compound & symmetry & functional & result \\
\hline
(001)-oriented lead sulfide surface & P4/ncc, no. 130 & r2SCAN+rVV10 & surface energy 0.23 J/m² \\
Cs$_2$Hg$_2$ZnSnSb$_4$ & P4$_2$/mcm, no. 132 & HSE06 & volume 35.1 Å³ per atom \\
LiHfO(AsO$_4$) & Pnma, no. 62 & r2SCANh & formation energy -2.51 eV per atom \\
Pd$_5$InAs (palladium indium arsenide) & P4/mmm, no. 123 & r2SCAN & resistivity at 300 K of a square wire 8 nm wide in r2SCAN 39.8 μΩ cm \\